According to vdW-DF2, O2 on unpassivated, bare Ni(111) (non-dissociative adsorption, θ = 1.20 nm⁻²) (remark: at best metastable, as a reacted form is lower in r2SCAN+rVV10) has a shortest interfacial O-Ni bond, adsorbate O to substrate Ni of 1.84 angstrom.